DFT results

formula; symmetry; functional; result
Y₈NSe₃S₄; R3̄m; r2SCAN; "colour CIELAB (L*) 74; colour CIELAB (a*) -1; colour CIELAB (b*) 30; colour CIELAB (C*) 30"
sodium chromium phosphide (Na₆CrP₄); P6₃mc; HSE06; "calculated least direct gap 1.15 eV; calculated band gap with spin-orbit coupling 1.08 eV"